First-principles data

HSE06 predicts that BeRuNOF5 (space group P-1) has a theoretical band gap of 4.30 eV.
HSE06 gives GaAlS3 (space group Cm) a theoretical band gap of 3.03 eV.
DD-RSH-CAM predicts that K6MgCl8 (space group P63/mmc) has a theoretical band gap of 8.91 eV.
HSE06 predicts that stibiocolumbite (NbSbO4) has a theoretical band gap of 3.73 eV. In the lab, it shows a band gap of 3.1 eV (powder).
HSE06 predicts that KYHf2N4 (space group R-3m) has a theoretical band gap of 2.33 eV.
HSE06 predicts that BiOF (space group Pbcm) has a theoretical band gap of 4.40 eV. When BiOF (P4/nmm) is measured, the band gap is 3.4 eV.
HSE06 predicts that Li2SrCa2Ge2Te4Se2 (space group R-3m) has a theoretical band gap of 2.05 eV.
HSE06 gives KBeAs (space group P63/mmc) a theoretical band gap of 1.71 eV.
HSE06 predicts that AlSbO4 (space group Cmm2) has a theoretical band gap of 1.14 eV.
HSE06 gives Tl2GaGe2Si2BO12 (space group I41) a theoretical band gap of 5.59 eV.
DD-RSH-CAM with spin-orbit coupling gives Be3TeS2 (space group Cmc21) a theoretical band gap of 4.08 eV.
r2SCAN+U gives Cu2Ta4O11 (space group P2/c) a theoretical band gap of 1.95 eV.
r2SCAN+rVV10 gives TlIn5P6 (space group P31m) a theoretical band gap of 0.77 eV.
HSEsol gives MgAuAlS3 (space group R3m) a theoretical band gap of 1.62 eV.
HSE06 gives Cu2ZnSnTe2Se2 (space group C2) a theoretical band gap of 0.60 eV.
HSE06 predicts that LiGaWMo2O8 (space group Cmc21) has a theoretical band gap of 2.97 eV.
HSE06 gives BaWNF5 (space group Cm) a theoretical band gap of 4.78 eV.
HSE06 gives Zn4SbAsI2 (space group I-42m) a theoretical band gap of 2.17 eV.
rev-vdW-DF2 predicts that alpha-TiNBr (space group Pmmn) has a theoretical band gap of 0.58 eV.
HSE06 gives Li6Cd5SnSb4 (space group I-4) a theoretical band gap of 0.93 eV.
r2SCAN+rVV10 gives In2SeS2 (space group I41md) a theoretical band gap of 2.11 eV.
HSE06 gives WO3 (space group P63cm) a theoretical band gap of 3.49 eV. Measurements on WO3 (P21/c) find a band gap of 2.7 eV (n-type).
HSE06 gives ZnSiSe3 (space group Cm) a theoretical band gap of 1.36 eV.
HSE06 gives Ge4O3S5 (space group P2) a theoretical band gap of 3.61 eV.